P on Si's site next to Sc on Si's site in 4H-SiC in P63mc was studied in HSE06, where its binding energy (positive if they attract) (P_Si(+1) + Sc_Si(0) → P_Si–Sc_Si(+1)) equals 0.21 eV and its binding energy (positive if they attract) (P_Si(+1) + Sc_Si(-1) → P_Si–Sc_Si(0)) equals 0.52 eV. Within r²SCAN, a pyrochlore Lu2V2O7(331) slab (terminated by O over O, 2 Lu (out of Lu3VO4) and O) is found to have a work function of 4.56 eV. Measurements on SiO2 (amorphous) find an ionisation energy of 9.4 eV. a keatite SiO2(001) slab (terminated by a half layer of O over a half layer of O, O, 3 Si, O, 2 O, 2 O, O, 3 Si, O, 2 O, 2 O, O, 3 Si, O and 2 O, from the bulk band edges) was studied in HSE06, where its ionization energy equals 11.00 eV. Within r²SCAN, a dilute Al solute in SrNiSn3 in I4mm (remark: it replaces Sn; with a chemical potential of -0.03 eV for the replaced atom) is found to have a heat of solution from its element of 0.03 eV.